DFT results

formula & system & functional & remark & result \\
\hline
α-quartz SiO2(0001) with 9.7 geminal silanols per nm² & reaction O-H* + HfCl4 → O-HfCl3* + HCl (first ligand exchange), slab model with a 1.44 nm² lateral cell & rev-vdW-DF2//r2SCAN+rVV10 & not checked against measurements & E$_{ads}$ before reaction (negative = bound) -0.83 eV; reaction energy from separated reactants to separated products -0.18 eV; E$_{rxn}$ at the most stable site found (separated products vs. separated reactants) -0.44 eV; E(adsorbed products) − E(separated reactants), before desorption -0.49 eV; desorption energy of the gaseous product 0.31 eV \\
Si(001)-(2×1):H at an in-plane strain of −1.5% & reaction Si3H8(g) + H* → SiH3* + Si2H6(g) (exchange with a surface group; the molecule's Si atom gives one of its own H atoms to the leaving group, and takes the surface's) at a surface Si atom, slab model with a 2.29 nm² lateral cell & ωB97M-V//r2SCAN+rVV10 & not checked against measurements & E$_{ads}$ before reaction (negative = bound) -0.59 eV; reaction energy from separated reactants to separated products -0.27 eV; E(adsorbed products) − E(separated reactants), before desorption -0.68 eV; desorption energy of the gaseous product 0.41 eV \\